First-principles data

formula  system  functional  remark  quadrupole coupling C_Q of ¹⁷O [MHz]
amorphous InGaZnO4 of low density (5.53 g/cm³)  O atom (bonded to 2 Ga and 1 Zn at 1.88 to 1.97 Å), defect-free, quenched sample 4  HSE06 on r2SCAN geometries  such values missed their lab check; a learned potential made the glass  5.58